Q: What does r²SCAN give for SrNiPtGa2 (P4/nmm)?
A: The plasma energy is 4.73 eV, the root-mean-square Fermi velocity is 5.68 ×10⁵ m/s, the ρλ is 12.9 ×10⁻¹⁶ Ω m², the ωp,min is 3.28 eV, the plasma frequency along the direction where it is highest is 5.30 eV and the ρλ product along the best axis is 10.0 ×10⁻¹⁶ Ω m².

Task: estimate the HSE06 result for C18H48GeSi4 (R3).
Answer: theoretical electronic band gap 5.77 eV